DFT results

## amorphous SiO₂ film surface with an areal OH density of 4.1/nm², reaction O-[C3H9Si]* + CoCp2 → O-Co(C5H5)* + [C3H9Si]C5H5 (CoCp2 = bis(cyclopentadienyl)cobalt) at a full inhibitor layer of (dimethylamino)trimethylsilane (bound by SiMe3(NMe2) + H* → SiC3H9* + C2H7N; 2.8 per nm²), less one molecule per cell,, 1.45 nm² supercell
HSE06-D3(BJ)//r2SCAN+rVV10 results
remark: not checked against measurements; a structure isn't fully relaxed; from a constrained structure, not a true saddle; one patch of a glass that a learned potential made; the slab has a lower form
ΔE‡ relative to the separated reactants: 2.82 eV
activation energy from the adsorbed state: 3.59 eV